Calculated properties

a (010)-oriented Ti7Rh surface (Immm) (11.2 Å slab) was studied in DFT-PBEsol, where its E_surf equals 2.03 J/m2.
Within DFT-r2SCAN, a (100)-oriented Sr2IrO3 surface (Immm) (3.6 Å slab) is found to have an E_surf of 1.03 J/m2.
Within r2SCAN+D4, a (11-20)-oriented KInO2 surface (P6_3/mmc) (8.3 Å slab) is found to have an E_surf of 1.08 J/m2.
The (010) surface of AlNbO4 (C2/c) (10.1 Å film) was studied in MACE-MPA-0 (machine-learned potential), where its E_surf equals 1.14 J/m2.
a (0001)-oriented BaMg3 surface (P6_3/mmc) (8.0 Å slab) was studied in optPBE-vdW (remark: doubtful: it includes the strain energy of another functional's geometry), where its E_surf equals 0.52 J/m2.
Within CHGNet 0.3.0 (machine-learned potential), the (110) surface of Ti2RuRh (Fm-3m) (6.5 Å film) is found to have an E_surf of 0.94 J/m2.
Within r2SCAN+D3(BJ), the (311) surface of VRh3 (Pm-3m) (5.7 Å film) (remark: doubtful: it includes the strain energy of another functional's geometry) is found to have an E_surf of 3.32 J/m2.
Within HISS+SOC, the (010) surface of In2Au2Sn (P21/m) (7.1 Å film) (remark: doubtful: it includes the strain energy of another functional's geometry) is found to have an E_surf of 0.76 J/m2.
Within DFT-r2SCAN, a (11-20)-oriented Mg4IrPdIn2 surface (P-6m2) (11.5 Å slab) is found to have an E_surf of 1.07 J/m2.
a (101)-oriented Zr4CoPd surface (P4/mcc) (8.2 Å slab) was studied in r2SCAN+rVV10, where its E_surf equals 2.05 J/m2.
Within DFT-r2SCAN, a (110)-oriented Ta5Mn4Rh surface (P4/mmm) (8.5 Å slab) (remark: doubtful: the cells may be in different spin or electronic states, so their differences needn't come from the stated change) is found to have an E_surf of 2.88 J/m2.
Within PET-MAD-S 1.6 (machine-learned potential), a (100)-oriented CaPtH4 surface (Immm) (7.7 Å slab) is found to have an E_surf of 0.54 J/m2.
Within HSEsol, the (101) surface of IrIn2 (I4/mcm) (12.8 Å film) (remark: doubtful: it includes the strain energy of another functional's geometry) is found to have an E_surf of 1.08 J/m2.
Within DFT-PBEsol, a (010)-oriented LaYFe2CGe2 surface (Cm) (6.0 Å slab) is found to have an E_surf of 1.99 J/m2.
Within r2SCAN+SOC, a (110)-oriented Sc4TiIr5 surface (P4/mmm) (8.7 Å slab) (remark: doubtful: it includes the strain energy of another functional's geometry) is found to have an E_surf of 2.06 J/m2.
Within DFT-PBEsol, the (10-11) surface plane of trititanium aluminide (Ti3Al) (P6_3/mmc) (13.5 Å slab) is found to have an E_surf of 2.28 J/m2.
a (11-20)-oriented SrCuP surface (P-6m2) (10.1 Å slab) was studied in DFT-HSE06 (remark: doubtful: it includes the strain energy of another functional's geometry), where its E_surf equals 0.92 J/m2.
Within DFT-PBEsol, a (001)-oriented MnCu2Zn6 surface (C2/m) (11.3 Å slab) (remark: not the ground state) is found to have an E_surf of 1.32 J/m2.
Within MACE-MPA-0 (machine-learned potential), the (010) surface of Sc2InAl2N5 (Imm2) (4.4 Å film) is found to have an E_surf of 0.83 J/m2.
The (010) surface of Sc2TiRu3Si3 (Amm2) (5.8 Å film) was studied in HSE12 (remark: doubtful: it includes the strain energy of another functional's geometry), where its E_surf equals 2.50 J/m2.
Within PET-MAD-S 1.6 (machine-learned potential), a (100)-oriented MoRuGe4 surface (P2_1/m) (12.6 Å slab) is found to have an E_surf of 1.27 J/m2.
a (10-10)-oriented SrAu2AgZn2 surface (P-3m1) (15.4 Å slab) was studied in MS-B86bl (remark: doubtful: it includes the strain energy of another functional's geometry), where its E_surf equals 0.96 J/m2.
a (101)-oriented Zr4AuAg surface (P4/mmm) (12.5 Å slab) was studied in DFT-PBEsol, where its E_surf equals 1.90 J/m2.
a (11-20)-oriented MnFe2Ni surface (P-6m2) (3.7 Å slab) was studied in PET-OMat-S (machine-learned potential), where its E_surf equals 2.52 J/m2.
Within DFT-HSE06, a (010)-oriented HfCo6Ga5 surface (Cmmm) (12.2 Å slab) (remark: doubtful: it includes the strain energy of another functional's geometry) is found to have an E_surf of 0.89 J/m2.
Within PET-OMAD-S (machine-learned potential), a (100)-oriented Rb2AuCuTe2 surface (C2/m) (8.0 Å slab) is found to have an E_surf of 0.05 J/m2.
Within DFT-HSE06, the (110) surface plane of silver aluminium oxide (AgAlO2) (I-42d) (10.5 Å slab) is found to have an E_surf of 1.36 J/m2.
Within SevenNet-l3i5 (machine-learned potential), a (10-10)-oriented Sc3RhCu2 surface (P-3m1) (11.8 Å slab) is found to have an E_surf of 1.11 J/m2.
The (100) surface of CoNi3Cu2 (Pmn21) (3.7 Å film) was studied in PET-OMat-S (machine-learned potential), where its E_surf equals 2.16 J/m2.
Within r2SCAN+rVV10, a (10-10)-oriented CsK2At3 surface (P-3m1) (13.5 Å slab) is found to have an E_surf of 0.33 J/m2.
Within EAM (force field), a (101)-oriented Zr4PdAg surface (P4/mmm) (12.6 Å slab) is found to have an E_surf of 1.56 J/m2.
Within MEAM (force field), the (11-20) surface of Co2Cu5 (R-3m) (5.0 Å film) is found to have an E_surf of 1.58 J/m2.